Computed values

crystal; symmetry; method; real part of the dielectric function at 633 nm; imaginary permittivity ε″ at 633 nm
WNi4Pd3; I4/mmm; r²SCAN; -7.7; 31